DFT results

HfInS₂ (P3m1) was studied in r2SCAN+rVV10, where its electronic density of states at the Fermi level N(EF) equals 0.41 per eV per atom.
Re₂OBr₈ (P1̄) was studied in r2SCAN+rVV10, where its electronic density of states at the Fermi level N(EF) equals 0.20 per eV per atom.
Y2Rh5AgGe2 (P4/mbm) was studied in r²SCAN, where its electronic density of states at the Fermi level N(EF) equals 0.42 per eV per atom.
CuNbGe (I4/mmm) was studied in r²SCAN, where its electronic density of states at the Fermi level N(EF) equals 0.23 per eV per atom.